Crystal, Space group, Theory, Result
epsilon-Ag3Sn, Pmmn, PBE, DOS near EF (about ±0.2 eV) 0.290 states/eV per atom
tetragonal SnSi5, I-4m2, PBEsol, calculated VBM–CBM gap 0.2 eV